According to r2SCAN+D3(BJ)-ATM+SOC, orthorhombic C2TiW (Pmm2, No. 25) has a density of states N(E) averaged over approximately EF ± 0.4 eV of 0.683 states/eV per atom.